AM05+U predicts that CuBa2Si2O7 in P-42_1m has a largest on-site spin moment of 0.767 μ_B.
DFT (r2SCAN) gives the (11-20) surface of BaMgAu2Al2 in P-3m1 (4.5 Å film) a mean distance to the closest neighbouring atom of 2.746 Å, a slab thickness between the outermost nuclei of 2.571 Å and a minimum interatomic distance of 2.544 Å.
hybrid DFT (HSE06) predicts that AgNbZr2 in P4/mmm (remark: doubtful: it includes the strain energy of another functional's geometry) has a formation energy per atom of 0.01 eV atom⁻¹.
DFT (r2SCAN) predicts that the neutral S vacancy (VS) (site 1 of 4) in In5S7 in C2/m (36-atom supercell) has an average outward displacement of the defect's nearest neighbors of -0.259 Å and a max. displacement of host atoms of 0.327 Å.
DFT (PBEsol) gives Be substituting for Pd (site 1 of 3) in PdSe in P42/m (1 in 16) a DOS near EF (about ±0.4 eV) of 0.283 states/eV per atom.
r²SCAN+SOC predicts that Pt5Rh(110) surface in P4/mmm (film thickness 7.8 Å) has a work function Φ of 5.55 eV.
EAM (force field) gives Cu5Ni4Co in C2/m a G_VRH of 71.60 GPa, a Hill-averaged Young's modulus of 183.9 GPa, a Poisson's ratio νH in the Hill approximation of 0.284, a longitudinal wave velocity of the polycrystalline aggregate of 5.155 km/s, a transverse wave speed cT in a polycrystalline solid of 2.831 km/s and an elastic Debye temperature θD of 417.9 K.
r²SCAN+D3(BJ) gives AgYSrSTe2(010) surface in Cmcm (film thickness 21.4 Å) a VBM depth below vacuum of 3.65 eV.
hybrid DFT (HSE06) predicts that cinnabar-type HgO (remark: doubtful: it includes the strain energy of another functional's geometry) has a formation energy per atom of -0.26 eV atom⁻¹. Measurements on it find a formation enthalpy of -89.54 kJ/mol (red hexagonal).
DFT (PBEsol) predicts that a neutral Ar interstitial in Sr4Pd5Zn3 in P-6m2 (36-atom cell, from the pure elements) has a defect formation energy of 2.70 eV.
r²SCAN+rVV10 predicts that the (11-20) surface of Sr3Ni3Ga4 in R3m (15.4 Å film) (remark: doubtful: it includes the strain energy of another functional's geometry) has a specific surface energy of 1.22 J m⁻².
DFT (r2SCAN) gives ordered Hg0.25Zn0.75S0.25Te0.75(11-20) surface in P3m1 (film thickness 10.6 Å) a VBM depth below vacuum of 5.28 eV.